formula & symmetry & case & method & remark & result \\
\hline
clean AlN(10$\bar{1}$0) slab & - & surface Al atom (bonded to 3 N, and to Cl of the adsorbate; 0.1 Å above the adsorbate-free surface's top heavy atom) beside reacted Cl2 (split into Cl (on Al) and Cl (on N)), surface concentration Γ = 1.08 nm⁻² & r²SCAN ΔSCF on r²SCAN+rVV10 geometries & its lab check passed, but had no case like this; other products may be lower & core-level Al 2p3/2 binding-energy shift (relative to the substrate's own line) 1.09 eV; initial-state part of the Al 2p3/2 shift (relative to the substrate's own line) 0.88 eV; final-state (screening) part of the Al 2p3/2 shift (relative to the substrate's own line) 0.21 eV \\
hydroxylated monoclinic HfO$_{2}$($\bar{1}$11) slab carrying 2.3 bridging and 2.3 terminal OH groups per square nanometer & - & band of the antisymmetric C-H stretch of CH2 bonded to C and Si (mixed with the antisymmetric C-H stretch of CH2 bonded to two C; one mode per cell) at the reacting site after the step O-H* + Si(nPr)Cl3 → O-Si(nPr)Cl2* + HCl, 1.3 nm² supercell & rev-vdW-DF2 & the product may have lower forms & mean length of the stretching bonds 1.106 Å \\
Rh & Fm-3m & Cd migration by the vacancy mechanism, on Rh's site, paired with a vacancy of Rh & optB86b-vdW on r²SCAN geometries & not checked against measurements & migration barrier (in all three dimensions) 1.88 eV; top of the highest hop in which the guest moves (above the lowest guest-vacancy pair) 0.87 eV; solute-vacancy binding energy (positive if they attract) 0.28 eV \\
gaseous Si(OH)(OEt)3 & - & name: triethoxy(hydroxy)silane & binary-encounter-Bethe (BEB) theory on G0W0 levels//ωB97X-D3(BJ) & not checked against measurements & total electron-impact ionization cross section at 12 eV 0.366 Å²; total electron-impact ionization cross section at 15 eV 2.51 Å²; total electron-impact ionization cross section at 20 eV 8.16 Å²; total electron-impact ionization cross section at 30 eV 17.1 Å²; total electron-impact ionization cross section at 50 eV 25.0 Å²; total electron-impact ionization cross section at 70 eV 27.1 Å² \\